Computed values

Ga₃In₃Se₂Te₄ (space group Cm, No. 8), two-dimensional (2D) nanosheet, number of layers: 1 | HSE06@PBE (remark: doubtful) | electron affinity 3.70 eV
SiGe (space group Pmna, No. 53), (100) face, 4.0 Å thick hydrogen-passivated film | DFT-PBE | electron affinity 3.02 eV
GaAlNP (space group P3m1), (11-20) surface, 3.5 Å film | MS2 | electron affinity 3.13 eV
Sb2STe2, neutral Sb vacancy (6-fold site) in a sheet, 35-atom cell | HSEsol (remark: doubtful: the k-mesh, or the interpolation on it, may be too coarse) | electron affinity 5.85 eV